Calculated properties

[DFT-PBEsol] O diffusion along the coincidence interface of Cu(111) with Ru(0001), matched at 13:12 surface cells, rotated by 16.1°, Ru strained by -2.7% and -2.7% (remark: the same calculation in r2SCAN missed its lab check; an idealized interface; metastable, as the host can rebuild around the defect): excess energy of O on a substitutional site over the most favorable O configuration there = 0.34 eV
[RPBE] intergranular diffusion of O along the Σ5 (210)[001] symmetrical tilt boundary in fcc Au (remark: the same calculation in r2SCAN missed its lab check): excess energy of O on a substitutional site over the most favorable O configuration there = 0.06 eV, interstitial O energy relative to the most stable O site there = 0.00 eV